Simulation summary

When GaNb₂Ti₂C₃ [P6₃/mmc] is calculated with r2SCAN, the shear elastic modulus is 142 GPa, the modulus of elasticity in tension is 346 GPa, the Poisson's ratio σ is 0.21, the density ρ is 6.47 g cm⁻³, the inverse volume compressibility is 201 GPa and the universal anisotropy index A^U is 0.08.